CsYTe2 (R-3m)
functional: r²SCAN+rVV10
energy separation between the two highest valence bands: 0.00 eV

YTiBO$_{5}$ (C2/c)
functional: r2SCAN
energy separation between the two highest valence bands: 0.01 eV

Ca$_{3}$SeS$_{2}$ (P$\bar{3}$m1)
functional: r2SCAN
energy separation between the two highest valence bands: 0.00 eV

Na$_{2}$ZnGeBr$_{6}$ (R3)
functional: r²SCAN+rVV10
energy separation between the two highest valence bands: 0.85 eV

Na$_{2}$NiSe$_{2}$ (Cmc2$_{1}$)
functional: r2SCAN
energy separation between the two highest valence bands: 0.01 eV

ordered Fr$_{2}$Te$_{0.5}$Se$_{0.5}$ (P4/mmm)
functional: r²SCAN+rVV10
energy separation between the two highest valence bands: 0.00 eV

C6H10Cl2N2 (C2/c)
functional: r²SCAN+rVV10
energy separation between the two highest valence bands: 0.00 eV

NOBr (P2$_{1}$/c)
functional: r²SCAN+rVV10
energy separation between the two highest valence bands: 0.02 eV

BaScTe$_{3}$ (C2/m)
functional: r²SCAN+rVV10
energy separation between the two highest valence bands: 0.18 eV

LaMgB$_{5}$O$_{10}$ (P2$_{1}$/c)
functional: r2SCAN
energy separation between the two highest valence bands: 0.00 eV

ordered Cs$_{1.5}$K$_{0.5}$ZnBr$_{4}$ (P$\bar{3}$m1)
functional: r²SCAN+rVV10
energy separation between the two highest valence bands: 0.00 eV

YAuSnS$_{3}$ (Pnma)
functional: r2SCAN
energy separation between the two highest valence bands: 0.16 eV